Q: What does HSE06+D3 give for monoclinic C3H3ClN2O3 (space group P21/m)?
A: The Cl-site bond distance averaged over the first neighbor shell is 1.664 Å.

Q: What does rev-vdW-DF2 give for monoclinic Cl8HfSn2 (space group C2/m)?
A: The Cl-site bond distance averaged over the first neighbor shell is 2.542 Å.